First-principles data

interstitial Cu at the Σ5 (310)[001] symmetric tilt grain boundary in diamond-cubic Si (most stable interstitial site, charge 0, one solute atom per 0.94 nm²) was studied in DFT-r2SCAN (remark: not checked against measurements), where its E_seg relative to an interstitial site in bulk Si (negative if bound) equals -0.37 eV.